DFT results

[DFT-HSE06] interstitial H near the interface of SiO2 on the polar faces of 4H-SiC, 7.0 Å into the 4H-SiC from interface 2, the C face, (000-1), of 4H-SiC against SiO2, bonded to 1 C + 1 Si at charge +1, bonded to 4 Si at charge -1 (remark: one site in one model; shallow levels aren't counted): equilibrium charge state for E_F = E_VBM of 4H-SiC = 1 e, equilibrium defect charge with E_F aligned to the bottom of the conduction band of 4H-SiC = -1 e